- a-InGaZnO$_{4}$ (low density, 5.53 g/cc), Ga atom (bonded to 4 O; 2.61 Å from the defect) at interstitial H (charge -1; as a hydroxyl; nearest metals Zn at 2.4 Å, Ga at 2.4 Å, Ga at 2.5 Å, Ga at 2.6 Å and In at 2.7 Å): LAK on r2SCAN geometries (remark: such values missed their lab check; a learned potential made the glass; metals trap two of the electrons, and in HSE06 such forms are almost never as stable as charge +1; includes a lasting rearrangement of the glass) C_Q(⁷¹Ga) 16.9 MHz
- a-Ga$_{2}$O$_{3}$, Ga atom (with a share of the trapped electrons; neighbours O at 1.90, 1.95 and 2.06 Å; nearest metal Ga at 2.63 Å; 1.64 Å from the defect) at an O vacancy (charge 0; the missing O was bonded to 2 Ga; nearest metals Ga at 1.3 Å, Ga at 1.6 Å, Ga at 3.0 Å, Ga at 3.5 Å and Ga at 3.7 Å): LAK on r2SCAN geometries (remark: such values missed their lab check; a learned potential made the glass; includes a lasting rearrangement of the glass) C_Q(⁷¹Ga) 28.3 MHz, asymmetry parameter of the nuclear quadrupole interaction 0.87